{"compound": "Ga₈PAs₆Sb", "space_group": "#6", "system": "neutral P antisite on the Ga site (site 7 of 8), 32-atom cell, from the pure elements", "method": "r2SCAN meta-GGA", "remark": "doubtful", "defect formation energy [eV]": 2.62}
{"compound": "Sn₃Pb₅Te₈", "space_group": "#65", "system": "neutral Sn-site vacancy (site 2 of 2), 32-atom cell, from the pure elements", "method": "optB88-vdW", "remark": "doubtful: it includes the strain energy of another functional's geometry", "defect formation energy [eV]": 1.67}
{"compound": "ZnCdMg₂O₄", "space_group": "#123", "system": "neutral O-site vacancy (next to 4 Cd and 2 Zn), 32-atom cell, from the pure elements", "method": "SevenNet-l3i5 (machine-learned potential)", "defect formation energy [eV]": 2.45}
{"compound": "GaHf₃N", "space_group": "#63", "system": "neutral interstitial Hf, 30-atom cell, from the pure elements", "method": "PET-MAD-S 1.6 (machine-learned potential)", "defect formation energy [eV]": 5.63}
{"compound": "RuBa₂H₆", "space_group": "#225", "system": "neutral O in an interstitial position, 36-atom cell, from the pure elements", "method": "r2SCAN meta-GGA", "defect formation energy [eV]": -2.88}
{"compound": "Ga₂Zn₃Sr", "space_group": "#191", "system": "neutral Zn-site vacancy, 36-atom cell, from the pure elements", "method": "r2SCAN+SOC", "remark": "doubtful: it includes the strain energy of another functional's geometry", "defect formation energy [eV]": 0.57}
{"compound": "TaHfB₄", "space_group": "#191", "system": "neutral Ta antisite on the Hf site, 54-atom cell, from the pure elements", "method": "GAM", "remark": "doubtful: it includes the strain energy of another functional's geometry", "defect formation energy [eV]": 0.85}
{"compound": "AuPd₂Ca₄", "space_group": "#166", "system": "neutral Pd-site vacancy, 28-atom cell, from the pure elements", "method": "r2SCAN+SOC", "remark": "doubtful: it includes the strain energy of another functional's geometry", "defect formation energy [eV]": 1.56}
{"compound": "AlGa₂ScN₄", "space_group": "#38", "system": "neutral Ga antisite on the Al site, 32-atom cell, from the pure elements", "method": "r2SCAN+D3(BJ)-ATM", "defect formation energy [eV]": 1.80}
{"compound": "Ca2GaBi4", "space_group": "I4/mmm", "system": "neutral Ga vacancy, 28-atom cell, from the pure elements", "method": "DFT (PBEsol)", "defect formation energy [eV]": 0.23}
{"compound": "Zn₃Cd₂S₂Se₃", "space_group": "#44", "system": "neutral S antisite on the Se site (next to 4 Zn), 30-atom cell, from the pure elements", "method": "HSE06 hybrid DFT", "remark": "doubtful: it includes the strain energy of another functional's geometry", "defect formation energy [eV]": -0.11}
{"compound": "Pb4Cd3SnSe8", "space_group": "Pm", "system": "neutral Se vacancy (site 8 of 8), 32-atom cell, from the pure elements", "method": "r2SCAN meta-GGA", "defect formation energy [eV]": 2.24}
{"compound": "InLi₂RbCl₆", "space_group": "#148", "system": "neutral interstitial In, 30-atom cell, from the pure elements", "method": "r2SCAN meta-GGA", "defect formation energy [eV]": 1.44}
{"compound": "Ni₂Pd₉Te", "space_group": "#123", "system": "neutral Pd-site vacancy (site 4 of 4), 24-atom cell, from the pure elements", "method": "r2SCAN meta-GGA", "remark": "doubtful: the cells may be in different spin or electronic states, so their differences needn't come from the stated change", "defect formation energy [eV]": 0.49}
{"compound": "AlWTi₂", "space_group": "#225", "system": "neutral W-site vacancy, 32-atom cell, from the pure elements", "method": "r2SCAN+SOC", "defect formation energy [eV]": 1.20}
{"compound": "TiLi₂N₂", "space_group": "#164", "system": "neutral O in an interstitial position, 45-atom cell, from the pure elements", "method": "optB88-vdW", "remark": "doubtful: it includes the strain energy of another functional's geometry", "defect formation energy [eV]": 1.02}